Computed values

[DFT-r2SCAN] alpha-Al₂O₃ (R3̄c, #167), lanthanum-lanthanum pair (LaAl–LaAl): E(d = 3.85 Å) − E(nearest pair) for q = 0 (lowest found) = 1.41 eV
[DFT-r2SCAN] monoclinic ZrO₂ (P2₁/c, #14), aluminum-vacancy pair (AlZr–VO): E(d = 3.61 Å) − E(nearest pair) for q = +1 (lowest found) = 0.98 eV, E(d = 3.75 Å) − E(nearest pair) for q = +1 (lowest found) = 0.93 eV, E(d = 3.96 Å) − E(nearest pair) for q = +1 (lowest found) = 0.80 eV, E(d = 4.31 Å) − E(nearest pair) for q = +1 (lowest found) = 0.76 eV, E(d = 4.57 Å) − E(nearest pair) for q = +1 (lowest found) = 0.87 eV, E(d = 4.81 Å) − E(nearest pair) for q = +1 (lowest found) = 0.87 eV
[DFT-r2SCAN] monoclinic HfO₂ (P2₁/c, #14), nitrogen-niobium pair (NO–NbHf): E(d = 4.6 Å) − E(nearest pair) for q = 0 (lowest found) = 0.51 eV, E(d = 4.92 Å) − E(nearest pair) for q = 0 (lowest found) = 0.53 eV
[DFT-r2SCAN] wurtzite GaN (P63mc), C on Ga's site next to a vacancy of N (remark: C_Ga–v_N can rearrange into a lower defect): E(d = 3.74 Å) − E(nearest pair) for q = +4 (lowest found) = 2.06 eV, E(d = 4.54 Å) − E(nearest pair) for q = +4 (lowest found) = 1.87 eV
[DFT-r2SCAN] 4H-SiC, gallium-oxygen pair (GaSi–OC): E(d = 3.61 Å) − E(nearest pair) for q = +1 (lowest found) = 1.05 eV, E(d = 3.62 Å) − E(nearest pair) for q = +1 (lowest found) = 1.05 eV
[DFT-r2SCAN] InP, cadmium-selenium pair (CdIn–SeP): E(d = 4.9 Å) − E(nearest pair) for q = 0 (lowest found) = 0.25 eV
[DFT-r2SCAN] beta-Ga₂O₃, germanium-magnesium pair (GeGa–MgGa): E(d = 4.47 Å) − E(nearest pair) for q = 0 (lowest found) = 0.18 eV
[DFT-r2SCAN] GaAs, selenium-tin pair (SeAs–SnGa): E(d = 4.7 Å) − E(nearest pair) for q = +2 (lowest found) = -0.23 eV
[DFT-r2SCAN] Ge, aluminum-arsenic pair (AlGe–AsGe): E(d = 4.01 Å) − E(nearest pair) for q = 0 (lowest found) = 0.36 eV, E(d = 4.71 Å) − E(nearest pair) for q = 0 (lowest found) = 0.41 eV, E(d = 5.68 Å) − E(nearest pair) for q = 0 (lowest found) = 0.43 eV